First-principles data

We ran r²SCAN+rVV10 on MeCpH adsorbed on bare Cu(111) (adsorbed without dissociation, 1.14/nm²) and found that its deformation energy of the surface is 0.12 eV, its deformation energy of the adsorbate is 0.25 eV, its interaction energy of the deformed adsorbate and surface is -1.34 eV and its nonlocal dispersion term of the adsorption energy is -0.56 eV. When AsH3 on β-Si3N4(0001) (6.0 F/nm², 6.0 NH/nm²) (adsorbed without dissociation, 0.67/nm²) is calculated with r²SCAN+rVV10, the deformation energy of the surface is 0.01 eV, the deformation energy of the adsorbate is 0.00 eV, the interaction energy of the deformed adsorbate and surface is -0.29 eV, the nonlocal dispersion term of the adsorption energy is -0.16 eV, the zero-point energy change on adsorption is 0.03 eV and the highest harmonic wavenumber of the adsorbate is 2216 cm-1. When BiCl3 adsorbed on hydroxylated α-cristobalite SiO2(101) with 4.9 single Si–OH groups per nm² (adsorbed without dissociation, 0.61/nm²) is calculated with r²SCAN+rVV10, the deformation energy of the surface is 0.33 eV, the deformation energy of the adsorbate is 0.10 eV, the interaction energy of the deformed adsorbate and surface is -1.42 eV, the nonlocal dispersion term of the adsorption energy is -0.30 eV, the zero-point energy change on adsorption is 0.01 eV and the highest harmonic wavenumber of the adsorbate is 323 cm-1. We ran r²SCAN+rVV10 on CF3COOH adsorbed on Co(0001) bearing a monolayer H overlayer in fcc hollows (adsorbed without dissociation, 1.19/nm²) (remark: at best metastable, as a reacted form is lower in r2SCAN+rVV10) and found that its deformation energy of the surface is 0.00 eV, its deformation energy of the adsorbate is 0.01 eV, its interaction energy of the deformed adsorbate and surface is -0.39 eV and its nonlocal dispersion term of the adsorption energy is -0.29 eV. When GaMe3 adsorbed on fluorinated monoclinic HfO2(-111), with 18.3 F per nm² (adsorbed without dissociation, 0.76/nm²) is calculated with r²SCAN+rVV10 (remark: the surface is metastable, as it has a lower form), the deformation energy of the surface is 0.03 eV, the deformation energy of the adsorbate is 0.03 eV, the interaction energy of the deformed adsorbate and surface is -0.66 eV and the nonlocal dispersion term of the adsorption energy is -0.36 eV. When aniline adsorbed on fluorinated α-Al2O3(0001), with 15.3 bridging F per nm² (coverage 0.73 per nm², intact) is calculated with r²SCAN+rVV10, the deformation energy of the surface is 0.02 eV, the deformation energy of the adsorbate is 0.00 eV, the interaction energy of the deformed adsorbate and surface is -0.53 eV and the nonlocal dispersion term of the adsorption energy is -0.35 eV. When NH adsorbed on bare TiN(100) (coverage 0.86 per nm², intact) is calculated with r²SCAN+rVV10 (remark: the program warned about an electronic state; a bond of the surface opens), the deformation energy of the surface is 1.69 eV, the deformation energy of the adsorbate is 0.02 eV, the interaction energy of the deformed adsorbate and surface is -5.68 eV, the nonlocal dispersion term of the adsorption energy is -0.06 eV, the zero-point energy change on adsorption is 0.15 eV and the highest harmonic wavenumber of the adsorbate is 3574 cm-1. We ran r²SCAN+rVV10 on H2Se on bare TiO2 anatase (101) (adsorbed without dissociation, 0.86/nm²) and found that its deformation energy of the surface is 0.11 eV, its deformation energy of the adsorbate is 0.00 eV, its interaction energy of the deformed adsorbate and surface is -0.82 eV, its nonlocal dispersion term of the adsorption energy is -0.19 eV, its zero-point energy change on adsorption is 0.07 eV and its highest harmonic wavenumber of the adsorbate is 2418 cm-1. When MgCp2 adsorbed on a free monolayer of WSe2 (adsorbed without dissociation, 0.66/nm²) is calculated with r²SCAN+rVV10, the deformation energy of the surface is 0.00 eV, the deformation energy of the adsorbate is 0.00 eV, the interaction energy of the deformed adsorbate and surface is -0.51 eV and the nonlocal dispersion term of the adsorption energy is -0.35 eV. We ran r²SCAN+rVV10 on MoF6 on an unpassivated Si0.5Ge0.5(100) film surface, buckled dimers, primitive (2×2) reconstruction (adsorbed without dissociation, 0.82/nm²) (remark: partly dissociated, with a bond stretched by over 18%; the gap nearly closes, so it's sensitive to the cell and method; one random arrangement of the alloy) and found that its deformation energy of the surface is 0.72 eV, its deformation energy of the adsorbate is 3.27 eV, its interaction energy of the deformed adsorbate and surface is -6.56 eV and its nonlocal dispersion term of the adsorption energy is -0.27 eV. We ran r²SCAN+rVV10 on SiH3(NiPr2)/monolayer MoS2, freestanding (adsorbed without dissociation, 0.72/nm²) and found that its deformation energy of the surface is 0.00 eV, its deformation energy of the adsorbate is 0.01 eV, its interaction energy of the deformed adsorbate and surface is -0.54 eV and its nonlocal dispersion term of the adsorption energy is -0.43 eV. When N atom adsorbed on bare GaN(10-10) (1.01 adsorbates per nm²) is calculated with r²SCAN+rVV10 (remark: at best metastable, as a reacted form is lower in r2SCAN+rVV10; a bond of the surface opens), the deformation energy of the surface is 5.09 eV, the interaction energy of the deformed adsorbate and surface is -7.45 eV, the nonlocal dispersion term of the adsorption energy is -0.08 eV, the zero-point energy change on adsorption is 0.11 eV and the highest harmonic wavenumber of the adsorbate is 1232 cm-1. We ran r²SCAN+rVV10 on trimethyl(pyrrolidino)silane adsorbed on bare α-MoO3(010) (adsorbed without dissociation, 0.77/nm²) (remark: the gap nearly closes, so it's sensitive to the cell and method; at best metastable, as a reacted form is lower in r2SCAN+rVV10) and found that its deformation energy of the surface is 0.07 eV, its deformation energy of the adsorbate is 0.14 eV, its interaction energy of the deformed adsorbate and surface is -1.12 eV and its nonlocal dispersion term of the adsorption energy is -0.44 eV. We ran r²SCAN+rVV10 on Pt(MeCp)Me3 adsorbed on Ge(100)-(2×1), with one H on each dimer atom (adsorbed without dissociation, 0.78/nm²) and found that its deformation energy of the surface is 0.01 eV, its deformation energy of the adsorbate is 0.02 eV, its interaction energy of the deformed adsorbate and surface is -0.56 eV and its nonlocal dispersion term of the adsorption energy is -0.46 eV. We ran r²SCAN+rVV10 on atomic O adsorbed on bare rutile SnO2(110) (0.78 adsorbates per nm²) and found that its deformation energy of the surface is 1.01 eV, its interaction energy of the deformed adsorbate and surface is -3.26 eV, its nonlocal dispersion term of the adsorption energy is -0.13 eV, its zero-point energy change on adsorption is 0.08 eV and its highest harmonic wavenumber of the adsorbate is 848 cm-1. We ran r²SCAN+rVV10 on Zr(NEtMe)4 adsorbed on bare C54-TiSi2(001) (coverage 0.64 per nm², intact) (remark: the thin slab distorts; the surface is metastable, as it has a lower form; a bond of the surface opens) and found that its deformation energy of the surface is 0.88 eV, its deformation energy of the adsorbate is 2.63 eV, its interaction energy of the deformed adsorbate and surface is -6.94 eV and its nonlocal dispersion term of the adsorption energy is -1.21 eV. We ran r²SCAN+rVV10 on Hf(OiPr)4 adsorbed on Si(100)-(2×1), with one H on each dimer atom (adsorbed without dissociation, 0.42/nm²) and found that its deformation energy of the surface is 0.01 eV, its deformation energy of the adsorbate is 0.03 eV, its interaction energy of the deformed adsorbate and surface is -0.79 eV and its nonlocal dispersion term of the adsorption energy is -0.62 eV. We ran r²SCAN+rVV10 on HCl on pristine cubic (bixbyite) In2O3(111) (adsorbed without dissociation, 0.56/nm²) (remark: at best metastable, as a reacted form is lower in r2SCAN+rVV10) and found that its deformation energy of the surface is 0.01 eV, its deformation energy of the adsorbate is 0.00 eV, its interaction energy of the deformed adsorbate and surface is -0.41 eV, its nonlocal dispersion term of the adsorption energy is -0.15 eV, its zero-point energy change on adsorption is 0.04 eV and its highest harmonic wavenumber of the adsorbate is 2906 cm-1. When phenol adsorbed on bare NiAl(110) (adsorbed without dissociation, 1.08/nm²) is calculated with r²SCAN+rVV10, the deformation energy of the surface is 0.04 eV, the deformation energy of the adsorbate is 0.04 eV, the interaction energy of the deformed adsorbate and surface is -0.84 eV and the nonlocal dispersion term of the adsorption energy is -0.40 eV. We ran r²SCAN+rVV10 on AlMe2(OiPr) adsorbed on bare Ni(111) (adsorbed without dissociation, 1.20/nm²) (remark: at best metastable, as a reacted form is lower in r2SCAN+rVV10) and found that its deformation energy of the surface is 0.30 eV, its deformation energy of the adsorbate is 2.23 eV, its interaction energy of the deformed adsorbate and surface is -4.33 eV and its nonlocal dispersion term of the adsorption energy is -0.74 eV. We ran r²SCAN+rVV10 on acetone adsorbed on bare θ-TaN(0001), ending in Ta (adsorbed without dissociation, 1.12/nm²) (remark: the surface is metastable, as it has a lower form) and found that its deformation energy of the surface is 0.10 eV, its deformation energy of the adsorbate is 3.53 eV, its interaction energy of the deformed adsorbate and surface is -6.73 eV and its nonlocal dispersion term of the adsorption energy is -0.44 eV. When NH3 on unpassivated amorphous InGaZnO4 (adsorbed without dissociation, 0.86/nm²) is calculated with r²SCAN+rVV10 (remark: one small patch, and a learned potential made the glass), the deformation energy of the surface is 0.33 eV, the deformation energy of the adsorbate is 0.02 eV, the interaction energy of the deformed adsorbate and surface is -2.00 eV, the nonlocal dispersion term of the adsorption energy is -0.12 eV, the zero-point energy change on adsorption is 0.12 eV and the highest harmonic wavenumber of the adsorbate is 3567 cm-1. When Mo(CO)6/β-Mo2N(001) (clean surface) (adsorbed without dissociation, 0.69/nm²) is calculated with r²SCAN+rVV10 (remark: the surface is metastable, as it has a lower form; at best metastable, as a reacted form is lower in r2SCAN+rVV10), the deformation energy of the surface is 1.33 eV, the deformation energy of the adsorbate is 5.32 eV, the interaction energy of the deformed adsorbate and surface is -10.35 eV and the nonlocal dispersion term of the adsorption energy is -0.98 eV. We ran r²SCAN+rVV10 on aniline adsorbed on fluorinated β-Ga2O3(010), with 2.9 terminal F and 8.7 bridging F per nm² (adsorbed without dissociation, 0.73/nm²) (remark: the surface is metastable, as it has a lower form; a bond of the surface opens) and found that its deformation energy of the surface is 1.35 eV, its deformation energy of the adsorbate is 0.13 eV, its interaction energy of the deformed adsorbate and surface is -3.75 eV and its nonlocal dispersion term of the adsorption energy is -0.44 eV.